Computed values

When intermetallic CoNi2 (space group Cmcm, #63) is calculated with r²SCAN, the mass per unit volume is 9.23 g/cm3, the E_hull (compound itself excluded from the hull) is 18 meV atom⁻¹, the cohesive energy is 4.68 eV atom⁻¹ and the density of states at the Fermi level is 0.91 per eV per atom.